DFT results

| formula | symmetry | functional | formation energy [eV/atom] |
|---|---|---|---|
| tin telluride SnTe3 | P4/nmm, No. 129 | MACE-MPA-0 (machine-learned potential) | -0.1 |